Calculated properties

* anatase (TiO2), substitutional Cr impurity at the Ti site (Cr_Ti), charge +2, spin 1, about Cs symmetry, nucleus: Cr with 6 O at 1.62 to 2.06 Å, part of the defect and with the most spin: PBEsol on HSE06 geometries (remark: not checked against measurements; a lower, rearranged state exists; the ground state is unsure; not a gapped ground state in this method) quadrupole coupling eQVzz/h of ⁵³Cr -10.3 MHz
* cubic diamond (C), substitutional Cr (Cr_C), charge 0, spin 1, about Td symmetry, nucleus: Cr with 12 C at 1.78 to 2.57 Å, part of the defect and with the most spin: DD-PBE0 on HSE06 geometries (remark: not checked against measurements) quadrupole coupling eQVzz/h of ⁵³Cr 0.00 MHz